Computed values

According to PBE0-D3(BJ)//ωB97X-D3(BJ), the gas-phase ion-pair formation e⁻ + IrF(CO)2 → IrF(CO)⁻ + CO⁺ + e⁻ (remark: not checked against measurements) has a thermodynamic energy threshold E_thr at 0 K of 13.69 eV. At the LAK on r²SCAN geometries level, an O atom (bonded to 1 In and 2 Ga at 1.85 to 2.14 Å) in amorphous 1:2:1 indium-gallium-zinc oxide (defect-free, quenched sample 2) (remark: such values missed their lab check; a learned potential made the glass) shows a ¹⁷O quadrupole coupling constant (C_Q) of 5.05 MHz. According to transition-state theory on rev-vdW-DF2//r²SCAN+rVV10 (no better than guessing on published processes), the initial uptake of Hf(NO3)4 with no inhibitor on bare Cu(111) versus hydroxylated monoclinic ZrO2(-111), with 4.5 bridging OH per nm² (precursor at 10 Pa) (remark: this method missed its lab check on sticking probabilities; first steps on ideal surfaces, not a film's selectivity; this approach missed its lab check on selectivity; uptake on Cu(111) may be too high; uptake on ZrO2 may be too high) has an orders of magnitude by which uptake on Cu(111) is faster than on ZrO₂ at 150 °C of 0.0, an orders of magnitude by which uptake on Cu(111) is faster than on ZrO₂ at 250 °C of 0.0 and an orders of magnitude by which uptake on Cu(111) is faster than on ZrO₂ at 350 °C of 0.0. At the HSE06 on r²SCAN geometries level, an O atom (bonded to 2 In and 2 Zn; to 2 In and 1 Zn without the defect; 2.86 Å from the defect) at interstitial H (charge -1; as H on metal; nearest metals In at 1.7 Å, In at 3.0 Å, Ga at 3.2 Å, In at 3.3 Å and Zn at 3.6 Å) in low-density amorphous InGaZnO₄ (4.75 g/cm³) (remark: such values missed their lab check; a learned potential made the glass; usually not the lowest form at this charge) shows a ¹⁷O quadrupole coupling constant (C_Q) of 5.38 MHz. According to ωB97M-V//ωB97X-D3(BJ), gaseous PH(NEt2) (name: (diethylamido)hydridophosphorus) (remark: not checked against measurements) has an adiabatic ionisation potential (AIP) of 6.44 eV. According to rev-vdW-DF2//r²SCAN+rVV10, the reaction H2(g) + C2H5* → H* + C2H6(g) (exchange with a surface group; the molecule's H atom bonds to the surface group's C atom, and the rest of the molecule stays on the surface) at a surface Ga atom on otherwise unpassivated GaN(11-20) surface (a neighbouring N bears H, 1.14 nm² cell) (remark: not checked against measurements) has an E_a (relative to the adsorbed state) of 1.56 eV, an apparent barrier referenced to separated reactants of 1.46 eV, a reverse barrier from the adsorbed products of 1.83 eV and an overall activation energy, largest rise from any state to a later one, with desorption included of 1.56 eV. At the r²SCAN+rVV10 level, the etch step (*Si)2(*SiCl)SiCl → (*Si)2SiCl2 + *Si (Cl moving from its neighbour; once the site has reacted with 1 Cl2) on bare Si(100), with buckled dimers (p(2×2)) (1.18 nm² cell) (remark: this method missed its lab check on barriers; the product is barely a minimum) shows a barrier height for the reverse reaction of 0.00 eV. At the PBEsol + Boltzmann transport with a constant mean free path level, Y3AlC3 (Pmma) (r2SCAN structure, axes b < a < c) (remark: the same calculation in r2SCAN missed its lab check; without dispersion, so weakly bound layers or chains may lie too far apart; the mean Hall coefficient's sign depends on the scattering that is assumed; so anisotropic that a polycrystal's value can lie far from the mean) shows an ordinary low-field Hall coefficient R_H for B ∥ a at 295 K (negative for electrons) of 4.98 ×10⁻¹⁰ m³/C, a weak-field ordinary Hall coefficient at 295 K with the magnetic field along the b axis of -4.38 ×10⁻¹⁰ m³/C, a weak-field ordinary Hall constant at 295 K for a c-axis field (positive if hole-like) of 2.12 ×10⁻¹⁰ m³/C and a direction-averaged ordinary low-field Hall coefficient R_H at 295 K (negative for electrons) of 0.909 ×10⁻¹⁰ m³/C.